DFT results

[HSE] V_N carrying 2 extra H atoms near the Al2O3/GaN(0001) heterointerface, 0.9 Å deep in GaN, interface 2, N-face (000-1) GaN/Al2O3 (remark: one site in one model; this method missed its lab check): Fermi-contact term A_iso for Ga-69, atom of highest spin density, q = 0 = 1843.5 MHz
[HSE] Ga on As's site near the interface of HfO2 on GaAs(110), 7.3 Å into the GaAs from interface 1, the upper (110) face of GaAs against HfO2, at a site bonded to 4 Ga (remark: one site in one model; this method missed its lab check): Fermi-contact term A_iso for Ga-69, atom of highest spin density, q = -1 = -36.8 MHz
[HSE] a Ga vacancy near the interface of SiO2 on the polar faces of GaN, 0.6 Å into the GaN from interface 1, the Ga face, (0001), of GaN against SiO2, at a site bonded to 3 N + 1 O (remark: one site in one model; the carrier is trapped on other atoms nearby; this method missed its lab check): Fermi-contact term A_iso for Ga-69, atom of highest spin density, q = 0 = 3685.0 MHz
[HSE] N vacancy near the interface of Al0.5Ga0.5N strained in-plane to the GaN(0001) lattice, 6.0 Å into the Al0.5Ga0.5N from interface 1, the Ga-face (0001) of GaN against Al0.5Ga0.5N, site bonded to 2 Al + 2 Ga (remark: one site in one model; this method missed its lab check): Fermi-contact term A_iso for Ga-69, atom of highest spin density, q = 0 = 1696.9 MHz
[HSE] Ga dangling bond with three N back-bonds plus an added Cl atom near the interface between SiO2 and the polar faces of Al0.25Ga0.75N, 0.6 Å deep in Al0.25Ga0.75N, measured from interface 1, its cation face (0001) adjoining SiO2 (remark: one site in one model; the passivant also bonds to other atoms; this method missed its lab check): Fermi-contact term A_iso for Ga-69, atom of highest spin density, q = -1 = 4542.8 MHz